## densified amorphous SiO2, one NH3 molecule, at one cell's bottleneck, in a ring of 8 Si and 8 O atoms, centred 1.9 Å from the nearest atom of the undisturbed glass, closest contact H to O 1.99 Å
rev-vdW-DF2 on r²SCAN+rVV10 geometries results
remark: not checked against measurements; the glass is a bond-switching model
E_TS − E_gas for permeation (TS: highest point of the easiest path through the glass, gas: free-gas reference state): 0.88 eV
percolation barrier for diffusion through the glass, measured from the deepest site: 1.38 eV